Computed values

triclinic Rb₂CaPd₃F₁₂ (No. 2)
functional: r2SCAN meta-GGA
electron effective mass along a direction 3° from [001]: 1.9 m_0
me* at 14° from the (100) plane normal: 8.3 m_0

rhombohedral SrAl₂O(BO₃)₂ (No. 167), T/K = 300
functional: r2SCAN meta-GGA
frequency ω at which the normalized cumulative κL of 100 nm grains reaches 50%: 90 cm⁻¹
frequency ω at which the normalized cumulative κL of 100 nm grains reaches 90%: 304 cm⁻¹